Q: What does r2SCAN give for the (010) surface of GeO2 (Pna21) (7.2 Å film)?
A: The conduction band minimum below the vacuum level is 5.25 eV.

Task: estimate the SCAN+rVV10 result for an Au2TlRbI4(010) slab (#23) (4.3-Å-thick slab).
Answer: conduction band minimum below the vacuum level 2.81 eV

Q: What does HSEsol give for the (11-20) surface of K4BeP2 (R-3m) (13.8 Å film)?
A: The conduction band minimum below the vacuum level is 1.86 eV.

Q: What does HSE06 give for an IrSiTe(010) slab (#14) (6.3-Å-thick slab)?
A: The conduction band minimum below the vacuum level is 4.61 eV.

Q: What does r2SCAN give for the (100) surface of In4AlAs5 (I-4) (9.5 Å film)?
A: The conduction band minimum below the vacuum level is 3.75 eV.

Q: What does HSE06 give for a V3SrO8(100) slab (#12) (8.6-Å-thick slab)?
A: The conduction band minimum below the vacuum level is 4.28 eV.

Q: What does HLE16 give for the (100) surface of In2Ga3As3Sb2 (Imm2) (6.3 Å film)?
A: The conduction band minimum below the vacuum level is 4.77 eV.

Q: What does HSEsol give for a Ba2Si3O8(001) slab (#14) (13.9-Å-thick slab)?
A: The conduction band minimum below the vacuum level is 1.85 eV.

Task: estimate the HSE06 result for a (101) surface slab of CaCl2 (around 14 angstroms thick, outermost chlorine swapped out for bromine).
Answer: conduction band minimum below the vacuum level 2.02 eV

Task: estimate the TASK result for an ultrathin sheet of AgScP2Se6 (#163) (thickness of 4 layers) (remark: doubtful: the cell may not be fully relaxed).
Answer: conduction band minimum below the vacuum level 3.64 eV

Q: What does rVV10 give for an ultrathin sheet of Hf3S3Se2Te (#146) (thickness 1 layer)?
A: The conduction band minimum below the vacuum level is 4.95 eV.

Q: What does GAM give for a CuCa2F8(100) slab (#12) (8.9-Å-thick slab)?
A: The conduction band minimum below the vacuum level is 6.98 eV.

Q: What does optB88-vdW give for an ultrathin sheet of RhInF6 (#12) (thickness 1 layer)?
A: The conduction band minimum below the vacuum level is 5.96 eV.

Task: estimate the HSE06 result for a CoPSe(100) slab (#14) (11.1-Å-thick slab).
Answer: conduction band minimum below the vacuum level 4.31 eV

Task: estimate the vdW-DF-C09 result for the (100) surface of Ag2HgGeSe4 (I-42m) (14.7 Å film).
Answer: conduction band minimum below the vacuum level 5.25 eV

Task: estimate the r2SCAN result for a cotunnite-type MnF2(001) slab (#62) (13.7-Å-thick slab) (remark: not the ground state).
Answer: conduction band minimum below the vacuum level 3.62 eV

Task: estimate the r2SCAN result for the (110) surface of SrCaMgP2 (Cmc21) (8.2 Å film).
Answer: conduction band minimum below the vacuum level 1.90 eV

Task: estimate the r2SCAN result for a Si2CSn(100) slab (#42) (9.2-Å-thick slab).
Answer: conduction band minimum below the vacuum level 4.19 eV

Task: estimate the rev-vdW-DF2 result for the (11-20) surface of Sr4HgPb2 (R-3m) (8.5 Å film).
Answer: conduction band minimum below the vacuum level 3.16 eV

Q: What does r2SCAN give for a Ca2N2S(010) slab (#15) (3.9-Å-thick slab)?
A: The conduction band minimum below the vacuum level is 2.84 eV.

Q: What does HSE06 give for a SnMgNa2Se4(100) slab (#82) (10.3-Å-thick slab)?
A: The conduction band minimum below the vacuum level is 3.84 eV.

Q: What does r2SCAN+rVV10 give for the (11-20) surface of PbSn2Se2Te (P3m1) (8.6 Å film)?
A: The conduction band minimum below the vacuum level is 3.69 eV.

Q: What does r2SCAN give for a MnAgO4(010) slab (#14) (8.3-Å-thick slab)?
A: The conduction band minimum below the vacuum level is 5.68 eV.

Task: estimate the PBEsol result for the (110) surface of Ba2GeO2Te2 (P21/m) (9.3 Å film).
Answer: conduction band minimum below the vacuum level 2.27 eV

Task: estimate the HSE06 result for a Ga5PAs2Sb2(010) slab (#8) (6.1-Å-thick slab).
Answer: conduction band minimum below the vacuum level 4.57 eV

Task: estimate the r2SCAN result for a NbRhO4(001) slab (#13) (7.7-Å-thick slab).
Answer: conduction band minimum below the vacuum level 5.63 eV

Task: estimate the HSE12 result for a (110) surface slab of CrCs2F6 (around 13 angstroms thick, outermost fluorine swapped out for hydrogen).
Answer: conduction band minimum below the vacuum level 5.83 eV

Q: What does HSE06+D3 give for an ultrathin sheet of Y2CI2 (#164) (thickness 1 layer)?
A: The conduction band minimum below the vacuum level is 4.42 eV.

Q: What does HSEsol give for a KHBr2(11-20) slab (#194) (7.7-Å-thick slab)?
A: The conduction band minimum below the vacuum level is 1.52 eV.

Task: estimate the r2SCAN result for a CuYCaTe3(010) slab (#11) (4.2-Å-thick slab).
Answer: conduction band minimum below the vacuum level 3.39 eV

Task: estimate the HSE06 result for a half-Heusler IrZrAs(110) slab (12.9-Å-thick slab).
Answer: conduction band minimum below the vacuum level 3.69 eV

Task: estimate the HSE06 result for a SnBeSb2(110) slab (#122) (19.2-Å-thick slab).
Answer: conduction band minimum below the vacuum level 4.38 eV